ordered Cs₀.₅Rb₁.₅Te in #115 by N12 => computed VBM–CBM gap 1.81 eV
RbScTeSe in #1 by DFT-PBEsol => hole eff. mass (directional harmonic avg.) 0.334 m_0, VRH shear modulus G 21.76 GPa, E_Hill 54.40 GPa, highest phonon frequency at q = 0 for the cell used in the calculation 252.6 1/cm, mixing energy relative to RbScTe₂ and RbScSe₂ in the R3̄m structure 15.48 meV atom⁻¹, νH 0.250
ZrTiZnGa in I-4m2 by hybrid DFT (HSE06) => lowest optical phonon frequency at Γ (imaginary shown as negative) 158.3 1/cm
Mo₄SnPb₃O₁₆ in #146 by DFT (LDA) (remark: doubtful: it includes the strain energy of another functional's geometry) => mixing energy relative to MoSnO₄ and MoPbO₄ in the P213 structure -3.967 meV atom⁻¹